First-principles data

Compound  Symmetry  Case  Method  Remark  Result
argutite (GeO2)  -  Ni replacing Ge (Ni_Ge), μ_tot(q = -1) = 1 μB, μ_tot(q = -2) = 2 μB  HISS  -  total mass-weighted distortion ΔQ (-1/-2) 1.25 amu^½ Å; largest atom displacement on changing charge state, -1/-2 0.12 Å
third transition state in the aqueous cleavage of the Ge-Ge bond of Ge(OH)2F-GeH3 (a cluster model of germanium) by HF2⁻  -  3 further explicit waters, etchant at 1 mol/L, associative path; at this point: Ge-Ge breaks  ωB97M-V/SMD//B3LYP-D4  -  Ge(central)–Ge(leaving) Wiberg index 0.09; IAO net charge q(Ge) of the central atom 1.84 e; leaving-germanium IAO charge -0.37 e
amorphous InGaZnO_x (In/Ga/Zn molar ratio 10/1/1)  -  In atom (bonded to 6 O at 2.10 to 2.33 Å), quenched, defect-free, sample ID 5  LAK on r2SCAN geometries  such values missed their lab check, which had only other elements; a learned potential made the glass  indium-115 quadrupolar coupling C_Q -100 MHz
non-crystalline Ga-Zn oxide of metal composition Ga:Zn = 1:2  -  H atom (neighbours Zn at 1.66 Å (which has 3 O), Zn at 1.78 Å (4 O); nearest O at 2.53 and 2.67 Å) at an O vacancy holding one H (charge +1; as H on metal; the missing O was bonded to 4 Zn; nearest metals Zn at 1.7 Å, Zn at 2.0 Å, Zn at 2.2 Å, Zn at 2.7 Å and Zn at 3.2 Å)  r2SCAN  such values missed their lab check, which had only other elements; a learned potential made the glass  C_Q(²H) 0.053 MHz; asymmetry parameter η of the electric field gradient tensor 0.36
bare hexagonal La2O3(0001) surface  -  O atom (bonded to H and C, and to 2 La of the surface) of intact adsorbed HCOOH, surface coverage 0.83 nm⁻²  r2SCAN ΔSCF on r2SCAN+rVV10 geometries  not checked against measurements; at best metastable, as a reacted form is lower; a bond of the surface opens  ΔEIS(O 1s) relative to O bonded to H and C in gaseous HCOOH -1.43 eV
zinc blende Si0.5Ge0.5  F-43m  Co at an interstitial site (Co_i), an ordered alloy, charge 0, spin 3/2, about Td symmetry, nucleus: Ge with 4 Si at 2.40 to 2.43 Å and 1 Co at 2.80 Å, 2.8 Å from the atom with the most spin, mean of 6 alike  r2SCAN on HSE06 geometries  -  Voronoi spin population of the atom 0.002 electrons
homogeneous gas-phase protolytic reaction between RhCl(CO)2 and PH3 producing Rh(PH2)(CO)2 and HCl  -  -  ωB97M-V//ωB97X-D3(BJ)  this method missed its lab check on transition metals' reaction enthalpies  298 K reaction enthalpy 45.7 kJ/mol; ΔG of reaction at 100 °C and 1 bar 47.0 kJ/mol; ΔG of reaction at 200 °C and 1 bar 47.2 kJ/mol; ΔG of reaction at 300 °C and 1 bar 47.2 kJ/mol; ΔG of reaction at 400 °C and 1 bar 47.1 kJ/mol
substitutional Zn on an Hf site near the amorphous HfO2/amorphous InGaZn4O7 interface  -  interface 2, depth 1.1 Å into a-HfO2, 6 oxygen neighbors  TASK  one site in one model; involves a charge at which the stack's own anions bond to each other; not converged with the cell's size; the same calculation in HSE06 missed its lab check  thermodynamic charge-state transition energy (0/-2) measured from the valence band top of amorphous InGaZn4O7 0.34 eV
interstitial O near the interface of amorphous Al2O3 on amorphous InGaZnO4  -  0.5 Å into the amorphous InGaZnO4 from interface 2, bonded to 1 O + 1 Zn at charge +2, bonded to 1 Al + 2 In + 1 Zn at charge -2  HSE06  one site in one model; this method missed its lab check  isotropic 17O hyperfine splitting constant of the atom bearing the most spin density, in the +1 charge state -51.5 MHz
zinc blende AlN with Mg on 12.5% of the cation sites and Ge on 12.5% of the cation sites  -  stress-free, one quasi-random Al36Mg6Ge6N48 cell  r2SCAN+rVV10  not checked against measurements  ΔE relative to wurtzite 11.8 meV per formula unit
Si(100)-(2×1):H,OH with one of each on every dimer and all OH along the same edge of the row  -  surface O atom (bonded to H and Si, and to Ti of the adsorbate; level with the adsorbate-free surface's top heavy atom) beside intact adsorbed Ti(OMe)4, surface coverage 0.85 nm⁻²  r2SCAN+rVV10  the surface is metastable, as it has a lower form; at best metastable, as a reacted form is lower  bond distance R(O–H) 0.97 Å; bond distance R(O–Si) 1.69 Å; O(surface)-Ti(adsorbate) bond distance 2.30 Å
B4 ZnO  -  Cu–In defect pair (Cu_Zn–In_Zn), ground-state configuration in each charge state  HSEsol  not checked against measurements  relaxation volume (charge state +1, electron reservoir at the VBM) 7.9 Å^3; trace of the relaxation volume tensor for q = +1, EF at the CBM 10.2 Å^3; linear strain dependence of the formation energy under in-plane biaxial tension on (001), defect charge +1, Fermi level pinned at the valence band edge -127 meV/%; strain derivative of the defect formation energy for uniaxial stress along [100] (tensile strain positive), charge state +1, EF at the VBM, minimum over defect orientations -53 meV/%; upper limit over orientations of the formation energy vs. tensile strain slope, uniaxial stress along [100], charge +1, Fermi energy at the valence band edge -24 meV/%